| compound | case | functional | remark | shortest adsorbate–surface O–Ga distance [Å] | largest adsorption-induced change in Mo-C bond length [Å] | largest adsorption-induced change in C-O bond length [Å] |
|---|---|---|---|---|---|---|
| Mo(CO)6 adsorbed on fluorinated β-Ga2O3(010), with 2.9 terminal F and 8.7 bridging F per nm² | coverage 0.73 per nm², intact | r2SCAN+rVV10 | the surface is metastable, as it has a lower form | 2.36 | -0.053 | 0.015 |